{"formula": "monoclinic Ba4V2O7", "sg": "No. 14", "xc": "PBE+U", "E_f [eV atom⁻¹]": -2.82}
{"formula": "Sn3C2Ge", "sg": "Cm", "xc": "r²SCAN+rVV10", "remark": "doubtful: it includes the strain energy of another functional's geometry", "E_f [eV atom⁻¹]": 0.68}
{"formula": "monoclinic Mo4SeS7", "sg": "No. 8", "xc": "MACE-MPA-0+D3(BJ) (machine-learned potential)", "E_f [eV atom⁻¹]": -0.95}
{"formula": "tetragonal WNiGe", "sg": "No. 129", "xc": "TPSS", "remark": "doubtful: it includes the strain energy of another functional's geometry", "E_f [eV atom⁻¹]": -0.01}
{"formula": "AuSbSSe", "sg": "R3m", "xc": "PBE+D4", "remark": "doubtful: it includes the strain energy of another functional's geometry", "E_f [eV atom⁻¹]": 0.08}
{"formula": "orthorhombic YFe2CoH6", "sg": "No. 38", "xc": "MACE-MPA-0 (machine-learned potential)", "remark": "doubtful: it relaxed to a cell whose proportions differ from the given one's by over 8%", "E_f [eV atom⁻¹]": -0.13}
{"formula": "trigonal VSnSe4", "sg": "No. 164", "xc": "PBE", "remark": "doubtful: it includes the strain energy of another functional's geometry", "E_f [eV atom⁻¹]": -0.41}
{"formula": "rhombohedral CoAgCu4", "sg": "No. 166", "xc": "MACE-MPA-0 (machine-learned potential)", "remark": "doubtful: it relaxed to a cell whose proportions differ from the given one's by over 8%", "E_f [eV atom⁻¹]": 0.56}